[transition-state theory on rev-vdW-DF2//r2SCAN+rVV10] aminated monoclinic HfO2(001), with 3.8 bridging NH2 and 3.8 bridging OH per nm², reaction O-H* + Ru(EtCp)2 → O-Ru(EtCp)* + EtCpH (Ru(EtCp)2 = bis(ethylcyclopentadienyl)ruthenium), 1.06 nm² cell, gas at 10 Pa (remark: not checked against measurements; the slab has a lower form): Arrhenius activation energy of desorption of the gaseous product (250 °C) = 0.67 eV, log10 of the rate constant of desorption of the gaseous product in s⁻¹ (250 °C) = 12.1